| Crystal | Symmetry | System | Method | Remark | Result |
|---|---|---|---|---|---|
| Cu2CdSiSe2Te2 | P1 | - | DFT-HSE06 | - | a 5.946 angstrom; lattice parameter b 5.965 angstrom; unit-cell edge length c 7.052 angstrom; crystal density 5.568 g/cm^3; average nearest-neighbour interatomic distance 2.445 angstrom; mean separation ⟨d⟩ between silicon and its 4 closest neighbors 2.416 angstrom |
| tetragonal Ca2Zn3 | P4/mbm, No. 127 | Na at the Ca position, 1 of 12 replaced | WC | - | electronic density of states near the Fermi level (within about 0.4 eV) 0.545 states/eV per atom |
| (1 1 0)-oriented tetragonal Hf3MnIr2 surface | P4/mmm, No. 123 | d_slab = 4.6 Å | PBEsol+SOC | - | largest on-site spin moment 2.638 μB; largest orbital moment magnitude on any atom 0.018 μB |
| (1 1 0)-oriented cubic CsVCl6 surface | F-43m, No. 216 | d_slab = 14.2 Å | DFT-HSE06 | - | surface energy 0.0 J/m² |
| (11-20)-oriented hexagonal Hf2ZrNbN4 surface | P-6m2, No. 187 | d_slab = 4.6 Å | r²SCAN+SOC | - | electronic density of states near the Fermi level (within about 0.2 eV) 0.646 states/eV per atom |
| chalcopyrite magnesium silicon arsenide | I-42d, No. 122 | Pd at the Mg position, 1 of 16 replaced | DFT-HSE06 | - | computed energy separation between the highest filled and lowest empty states 1.064 eV |
| (1 0 0)-oriented tetragonal WPtCu surface | P4/nmm, No. 129 | d_slab = 6.9 Å | DFT (LDA) | - | computed bandgap 0.0 eV |
| orthorhombic V3Fe4Ga | Pmmm, No. 47 | - | vdW-DF-cx | - | net magnetic moment μ 0.2 μ_B/atom |
| tetragonal Ni9Ge2As | P4/mmm, No. 123 | - | DFT-HSE06 | - | electronic density of states near the Fermi level (within about 0.4 eV) 0.330 states/eV per atom |
| tetragonal TaRh2Al | I4/mmm, No. 139 | - | DFT-PBEsol | - | atomic volume 15 A^3/atom |
| Au3Sb2 | P-3m1 | (10-11) surface, 9.5 Å film | DFT-HSE06 | - | electronic density of states near the Fermi level (within about 0.2 eV) 0.363 states/eV per atom |
| triclinic BaAg2SnTe2SSe | P1, No. 1 | - | DFT-PBEsol | - | harmonic mean of the directional hole effective masses 0.428 m_e |
| triclinic Zn5TeS2Se2 | P1, No. 1 | - | DFT-PBEsol | - | mean separation ⟨d⟩ between tellurium and its 4 closest neighbors 2.591 angstrom |
| SnGe5Si8 | R3m | neutral Ge vacancy (site 3 of 5), 42-atom cell | DFT-HSE06 | doubtful: a label or description may not fit the structure that was computed | electronic density of states near the Fermi level (within about 0.4 eV) 0.125 states/eV per atom |
| L12 ZrAl3 | Pm-3m | - | MS0 | - | electronic density of states near the Fermi level (within about 0.4 eV) 0.410 states/eV per atom |
| Sc3AuAl2 | - | (110) film, about 10 Å thick, with In for the outermost Al | DFT-PBEsol | - | vacuum work function 4.2 eV |
| cubic TiCo | Pm-3m, No. 221 | - | PBEsol+DMFT | - | largest paramagnetic-state d-shell local moment at long times 0.430 μB; highest instantaneous on-site magnetic moment of the d electrons 1.626 μB |
| InAl5N4As2 | R3 | Zn substituting for Al (site 2 of 3), 1 in 10 | DFT-r2SCAN | doubtful | computed largest spacing between adjacent energy levels near the Fermi level 0.981 eV |
| Li3Ba2NbN4 | C2/c | neutral Ba vacancy, 60-atom cell, from the pure elements | SevenNet-l3i5+D3(BJ) (machine-learned potential) | - | E_form 3.1 eV |
| monoclinic TeO3 (tellurium(VI) oxide) | C2/m, No. 12 | - | N12-SX | - | computed smallest direct gap 4.524 eV; harmonic mean of the directional hole effective masses 2.831 m_e |
| orthorhombic LaRhAgGa2 | Cmme, No. 67 | Cu at the Ag position, 1 of 6 replaced | HSE12 | - | electronic density of states near the Fermi level (within about 0.4 eV) 0.387 states/eV per atom |
| trigonal Mg3Y3AuAgCu | P3, No. 143 | neutral Ag-on-Mg antisite defect, 27-atom cell, chemical potentials of the pure elements | SevenNet-0 (machine-learned potential) | - | E_form -0.2 eV |
| CaPo | Fm-3m | - | PET-MAD-S 1.6 (machine-learned potential) | - | Hill shear modulus 25.74 GPa; aggregate Young's modulus Y (VRH) 62.97 GPa; elastic tensor component C11 80.76 GPa; elastic tensor component C12 16.51 GPa; elastic tensor component C44 22.18 GPa; Voigt-Reuss-Hill Poisson ratio ν_VRH 0.223 |
| cubic TaIrCo4 | F-43m, No. 216 | Zn at the Co position, 1 of 16 replaced | PBEsol+DMFT | - | largest paramagnetic-state d-shell local moment at long times 0.522 μB; highest instantaneous on-site magnetic moment of the d electrons 1.521 μB |